DFT results

When CdAt<sub>2</sub> [I-42d, no. 122] is calculated with HISS, the average electron effective mass is 0.22 m_e.

When Al6Se5S [P3m1] is calculated with GLLB-SC, the average electron effective mass is 0.55 m_e.

When Zn<sub>2</sub>RbI<sub>5</sub> [C2, no. 5] is calculated with r2SCAN, the average electron effective mass is 0.38 m_e.

When SrCF [C2/m, no. 12] (-3% biaxial strain in the (001) plane) is calculated with WC, the average electron effective mass is 0.81 m_e.

We ran rVV10 on SbSe<sub>2</sub> [C2/m, no. 12] (+1% biaxial strain in the (001) plane) (remark: doubtful) and found that its average electron effective mass is 0.15 m_e.

We ran r2SCAN on Sr2Ca2Sb2S [I4/mmm] and found that its average electron effective mass is 0.28 m_e.

We ran TPSS on ZnHgMgTe<sub>3</sub> [Imm2, no. 44] (+3.6% shear strain between [010] and [001]) and found that its average electron effective mass is 0.08 m_e.

When AgBC4PN3 [R3m] (-2.4% uniaxial strain along [11-20]) is calculated with PBEsol (remark: doubtful), the average electron effective mass is 3.51 m_e.

We ran PBEsol on SnHfO<sub>4</sub> [C2/m, no. 12] and found that its average electron effective mass is 0.56 m_e.

We ran rev-vdW-DF2 on AgNCO [Cmcm, no. 63] (at 8 GPa) and found that its average electron effective mass is 0.54 m_e.

When C<sub>13</sub>H<sub>10</sub>N<sub>4</sub>O<sub>5</sub> [C2, no. 5] (at 0.5 GPa) is calculated with r2SCAN+D3(BJ)-ATM (remark: doubtful), the average electron effective mass is 3.58 m_e.

When C4H12F4O2Se2Sn2 [P-1] (+2.4% uniaxial strain along [100], other dimensions held) is calculated with HSE06+D3 (remark: doubtful: the cell may not be fully relaxed), the average electron effective mass is 1.29 m_e.

When Hf2RuNiBi2 [I-42d] is calculated with r2SCAN, the average electron effective mass is 0.58 m_e.

We ran r2SCAN+D3(BJ)+SOC on RbZnP [P-6m2] and found that its average electron effective mass is 0.19 m_e.

When InNF [C2/m] is calculated with rVV10 (remark: doubtful), the average electron effective mass is 0.65 m_e.

We ran PBEsol on B<sub>2</sub>Al<sub>3</sub>N<sub>4</sub>P [I-4m2, no. 119] and found that its average electron effective mass is 0.39 m_e.